Calculated properties

## CsRbSb2F8 (space group C2)
r²SCAN results
theoretical lowest direct band-gap energy E_dir: 4.894 eV

## Al₂AsSb (space group #25)
M06-SX results
theoretical lowest direct band-gap energy E_dir: 1.206 eV

## Mg₂PbO₄ (space group #227)
GGA-PBEsol results
theoretical lowest direct band-gap energy E_dir: 0.628 eV

## AlB₂N₃ (space group #44), pressurized to 5 GPa
DFT-LDA results
theoretical lowest direct band-gap energy E_dir: 3.223 eV

## RbCdBiI₆ (space group #149), pressurized to 1.5 GPa
DD-PBE0 results
theoretical lowest direct band-gap energy E_dir: 4.008 eV

## SnC (space group P42/mnm)
WC results
theoretical lowest direct band-gap energy E_dir: 1.035 eV

## Ba2AlO3Cl (space group P4/nmm)
HSE results
theoretical lowest direct band-gap energy E_dir: 5.133 eV

## AgIn₃As₂Se₂ (space group #115)
r2SCAN+D4 results
remark: doubtful: the gap is so narrow that the bands may be crossed or inverted
theoretical lowest direct band-gap energy E_dir: 0.047 eV